First-principles data

PBE0-D3(BJ)//ωB97X-D3(BJ) predicts that dissociative electron attachment to gas-phase C<sub>2</sub>F<sub>5</sub>CH=CH<sub>2</sub> forming CF<sub>3</sub>CFCHCH<sub>2</sub>⁻ + F (parent molecule: 3,3,4,4,4-pentafluoro-1-butene) (remark: not checked against measurements) has a thermochemical threshold energy at 0 K of 2.80 eV. r2SCAN-D4//ωB97X-D3(BJ) predicts that the gas-phase dissociative ionization e⁻ + Hf(NMe2)3(OH) → Hf(NMe2)2(OH) + NMe2⁺ + 2 e⁻ (remark: not checked against measurements; a ground state's spin is unsure; the ion is taken intact, though it has a lower isomer) has a thermochemical threshold energy at 0 K of 12.44 eV. PBE0-D3(BJ)//ωB97X-D3(BJ) gives the gas-phase dissociative ionization e⁻ + AlH(iPr) → Al(iPr) + H⁺ + 2 e⁻ (remark: not checked against measurements) a thermochemical threshold energy at 0 K of 15.68 eV. B2GP-PLYP-D3(BJ)//ωB97X-D3(BJ) gives the gas-phase dissociative electron attachment e⁻ + WEtF5 → WEtF4 + F⁻ (remark: not checked against measurements) a thermochemical threshold energy at 0 K of 0.91 eV. r2SCAN-D4//ωB97X-D3(BJ) predicts that the gas-phase dissociative ionization e⁻ + BHF → BH + F⁺ + 2 e⁻ (remark: not checked against measurements) has a thermochemical threshold energy at 0 K of 24.33 eV. CCSD(T)//ωB97X-D3(BJ) gives the reaction OsOCl<sub>2</sub>(g) + e⁻ → OsOCl⁻(g) + Cl(g) (remark: not checked against measurements; some of this molecule's thresholds have a large triples correction) a thermochemical threshold energy at 0 K of 1.25 eV. ωB97M-V//ωB97X-D3(BJ) gives the gas-phase dissociative ionization e⁻ + Sb(OEt)2 → Sb(OEt)⁺ + OEt + 2 e⁻ (remark: not checked against measurements; a structure keeps a stray imaginary mode) a thermochemical threshold energy at 0 K of 10.35 eV. ωB97M-V//ωB97X-D3(BJ) gives the gas-phase dissociative ionization e⁻ + IrCp(CNMe) → Ir(CNMe) + Cp⁺ + 2 e⁻ (CNMe: methyl isocyanide) (remark: not checked against measurements; a ground state's spin is unsure) a thermochemical threshold energy at 0 K of 11.48 eV.